We ran RPBE on ZrC (zirconium(IV) carbide) in Fm-3m (tensile loading in the [110] direction, uniaxial stress state) (remark: past the first instability in r2SCAN) and found that its true tensile stress (at 30% tensile strain) is 48.4 GPa, its true tensile stress (at 32.5% tensile strain) is 48.1 GPa and its true tensile stress (at 35% tensile strain) is 47.3 GPa.
When AlN (aluminium nitride) in F-43m (tensile loading in the [100] direction, uniaxial stress state) is calculated with PBEsol (remark: past the first instability in r2SCAN), the true tensile stress (at 37.5% tensile strain) is 86.8 GPa, the true tensile stress (at 40% tensile strain) is 88.8 GPa, the true tensile stress (at 42.5% tensile strain) is 90.1 GPa, the true tensile stress (at 45% tensile strain) is 90.6 GPa, the true tensile stress (at 47.5% tensile strain) is 90.1 GPa and the true tensile stress (at 50% tensile strain) is 88.2 GPa.
We ran PBEsol on PtAl<sub>2</sub> (platinum dialuminide) in Fm-3m (fluorite lattice, pulled along [210], free to deform laterally and in shear) (remark: past the first instability in r2SCAN) and found that its true tensile stress (at 25% tensile strain) is 23.9 GPa, its true tensile stress (at 27.5% tensile strain) is 25.3 GPa, its true tensile stress (at 30% tensile strain) is 26.2 GPa, its true tensile stress (at 32.5% tensile strain) is 26.5 GPa, its true tensile stress (at 35% tensile strain) is 26.0 GPa and its true tensile stress (at 37.5% tensile strain) is 24.5 GPa.
We ran PBEsol on Ru (elemental ruthenium) in Fm-3m (strained along the (100) plane normal, no lateral cell relaxation) (remark: past the first instability in r2SCAN) and found that its true tensile stress (at 27% tensile strain) is 59.1 GPa, its true tensile stress (at 30% tensile strain) is 58.2 GPa and its true tensile stress (at 33% tensile strain) is 56.7 GPa.
We ran r²SCAN on CoAl (cobalt monoaluminide) in Pm-3m (tensile loading in the [100] direction, uniaxial stress state) (remark: run without spin, though a magnetic state lies lower at the highest stress) and found that its true tensile stress (at 1% tensile strain) is 2.59 GPa, its true tensile stress (at 2.5% tensile strain) is 5.77 GPa, its true tensile stress (at 5% tensile strain) is 10.0 GPa, its true tensile stress (at 7.5% tensile strain) is 13.2 GPa, its true tensile stress (at 10% tensile strain) is 15.9 GPa and its true tensile stress (at 12.5% tensile strain) is 18.1 GPa.
When an ordered substitutional alloy with Li occupying 1/16 of the Mo sites in Mo (molybdenum) in Im-3m (charge-neutral Mo<sub>15</sub>Li cell with Pm-3m symmetry, uniaxial tensile loading along [100], all other stress components relaxed to zero) is calculated with r²SCAN, the true tensile stress (at 13.9% tensile strain) is 27.2 GPa, the true tensile stress (at 15% tensile strain) is 27.0 GPa, the true tensile stress (at 16.2% tensile strain) is 26.2 GPa and the true tensile stress (at 17.5% tensile strain) is 24.7 GPa.
We ran r²SCAN+rVV10 on SnO (tin(II) oxide) in P4/nmm (litharge structure, in tension along [001], other stresses relaxed) and found that its true tensile stress (at 1% tensile strain) is 0.34 GPa, its true tensile stress (at 2.5% tensile strain) is 0.79 GPa, its true tensile stress (at 5% tensile strain) is 1.32 GPa, its true tensile stress (at 5.6% tensile strain) is 1.42 GPa, its true tensile stress (at 6.2% tensile strain) is 1.51 GPa and its true tensile stress (at 7.5% tensile strain) is 1.66 GPa.
We ran r²SCAN on Pd (palladium) in Fm-3m (tensile loading in the [111] direction, uniaxial stress state) (remark: a lower, probably false magnetic state was set aside; past the first instability in r2SCAN) and found that its true tensile stress (at 10% tensile strain) is 14.3 GPa, its true tensile stress (at 12.5% tensile strain) is 16.9 GPa, its true tensile stress (at 15% tensile strain) is 18.9 GPa, its true tensile stress (at 17.5% tensile strain) is 20.4 GPa, its true tensile stress (at 18.8% tensile strain) is 21.0 GPa and its true tensile stress (at 20% tensile strain) is 21.5 GPa.
When WS2 in P63/mmc (2H polytype, in tension along [2-1-10], other stresses relaxed) is calculated with rev-vdW-DF2, the true tensile stress (at 15% tensile strain) is 18.4 GPa.
We ran r²SCAN on AlSb (aluminium antimonide) in F-43m (tensile loading in the [111] direction, uniaxial stress state) and found that its true tensile stress (at 15% tensile strain) is 10.8 GPa, its true tensile stress (at 17.5% tensile strain) is 11.1 GPa and its true tensile stress (at 20% tensile strain) is 10.7 GPa.
We ran r²SCAN on ZrO2 in P42/nmc (tetragonal structure, in tension along [110], other stresses relaxed) (remark: past the first instability in r2SCAN) and found that its true tensile stress (at 20% tensile strain) is 63.7 GPa, its true tensile stress (at 22.5% tensile strain) is 69.3 GPa, its true tensile stress (at 25% tensile strain) is 74.1 GPa, its true tensile stress (at 27.5% tensile strain) is 78.7 GPa, its true tensile stress (at 30% tensile strain) is 82.6 GPa and its true tensile stress (at 32.5% tensile strain) is 86.1 GPa.
When an ordered substitutional alloy with Al occupying 1/16 of the W sites in W (wolfram) in Im-3m (charge-neutral W<sub>15</sub>Al cell with Pm-3m symmetry, uniaxial tensile loading along [100], all other stress components relaxed to zero) is calculated with r²SCAN, the true tensile stress (at 15% tensile strain) is 27.6 GPa and the true tensile stress (at 17.5% tensile strain) is 26.7 GPa.
We ran r²SCAN on NiGe in Pnma (MnP-type structure, axes b < a < c, in tension along [001], other stresses relaxed) and found that its true tensile stress (at 1% tensile strain) is 1.14 GPa, its true tensile stress (at 2.5% tensile strain) is 3.04 GPa, its true tensile stress (at 5% tensile strain) is 5.25 GPa, its true tensile stress (at 6.2% tensile strain) is 6.14 GPa, its true tensile stress (at 6.9% tensile strain) is 6.44 GPa and its true tensile stress (at 7.5% tensile strain) is 6.59 GPa.
When V (vanadium metal) in Im-3m (tensile loading in the [111] direction, uniaxial stress state) is calculated with r²SCAN (remark: past the first instability in r2SCAN), the true tensile stress (at 27.5% tensile strain) is 28.3 GPa, the true tensile stress (at 30% tensile strain) is 30.4 GPa, the true tensile stress (at 32.5% tensile strain) is 32.0 GPa, the true tensile stress (at 35% tensile strain) is 33.3 GPa, the true tensile stress (at 37.5% tensile strain) is 33.9 GPa and the true tensile stress (at 40% tensile strain) is 33.9 GPa.